Computed values

- RbMnCrS₂ (space group I4̄m2, #119): r2SCAN meta-GGA maximum atomic magnetic moment μ_max 3.83 μB, magnetisation μ_0M 0.00 T
- BaCrO2 (space group P4/mmm): r²SCAN+U+rVV10 maximum atomic magnetic moment μ_max 2.86 μB, magnetisation μ_0M 0.00 T, ferromagnetic stabilization energy relative to the lowest competing magnetic order -185 meV per magnetic atom
- Li₃Mn₂ZnP₃ (space group Imm2, #44): r²SCAN+rVV10 maximum atomic magnetic moment μ_max 3.78 μB, magnetisation μ_0M 0.00 T, ferromagnetic stabilization energy relative to the lowest competing magnetic order -535 meV per magnetic atom
- Pr3Co11B4 (space group P6/mmm): DFT (PBE) (remark: 4f moments left out) maximum atomic magnetic moment μ_max 1.74 μB, magnetisation μ_0M 0.38 T, magnitude of the spin polarisation of the Fermi-level density of states 64 %, ferromagnetic stabilization energy relative to the lowest competing magnetic order 12 meV per magnetic atom [observed: ordered moment = 2.2 μB (for Pr, 2 K, 2e site, neutron diffraction), saturation moment per atom = 0.767 μB]
- SrRhF8 (space group P-1): r2SCAN meta-GGA maximum atomic magnetic moment μ_max 0.97 μB, magnetisation μ_0M 0.00 T, ferromagnetic stabilization energy relative to the lowest competing magnetic order -2 meV per magnetic atom
- KSrNbTcO₆ (space group P4/nmm, #129): r2SCAN meta-GGA maximum atomic magnetic moment μ_max 1.53 μB, magnetisation μ_0M 0.00 T, ferromagnetic stabilization energy relative to the lowest competing magnetic order -132 meV per magnetic atom
- MnV₄O₅ (space group C2/m, #12): r²SCAN+U maximum atomic magnetic moment μ_max 4.17 μB, magnetisation μ_0M 0.00 T, ferromagnetic stabilization energy relative to the lowest competing magnetic order -265 meV per magnetic atom
- Ba₂CrRuO₆ (space group Fm3̄m, #225): r²SCAN+rVV10 maximum atomic magnetic moment μ_max 2.21 μB, magnetisation μ_0M 0.00 T, ferromagnetic stabilization energy relative to the lowest competing magnetic order -293 meV per magnetic atom